Computed values

Crystal & Case & Functional & Remark & Isotropic ¹⁴N hyperfine coupling a [MHz] & Axial ¹⁴N hyperfine coupling b (A∥ = a + 2b) [MHz] \\
\hline
aluminum nitride (AlN) & defect pair of a Sc substitutional on Al and a Be substitutional on Al, charge 0, spin 1/2, about C1 symmetry, nucleus: N with 3 Al at 1.88 to 1.89 Å, with the most spin & r2SCAN on HSE06 geometries & in a test radical the isotropic part was over 25% off the all-electron value & 43.6 & 34.5 \\